DFT results

r²SCAN run on YHfN₂ [R-3m, no. 166], isolated Re impurity finished: ΔH_sol(Re) = 2.62 eV, ΔH_sol(Re) at saturation = 2.62 eV, ΔV per Re atom = -4.4 Å3
r²SCAN run on AlB2-type ZrB₂, isolated Re impurity finished: ΔH_sol(Re) = 0.91 eV, ΔH_sol(Re) at saturation = 2.29 eV, ΔV per Re atom = -6.5 Å3